First-principles data

## Tl2SeO4 (thallous selenate) (Pnma)
DFT-r2SCAN results
modulus of elasticity in shear (isotropic): 7.50 GPa
polycrystalline Young's modulus E: 20.4 GPa
effective isotropic Poisson ratio: 0.363
elastic modulus C11: 38.5 GPa
elastic modulus C12: 17.8 GPa
elastic modulus C13: 16.6 GPa